Calculated properties

LaNiN3 (C2/m) by r2SCAN shifted to the HSE06 gap -> calculated onset above band gap 0.47 eV, onset of direct absorption at 10 per μm 1.68 eV, direct absorption at 589 nm 8.2 per μm, efficiency of an ideal solar cell 0.5 μm thick by direct absorption 19.9 %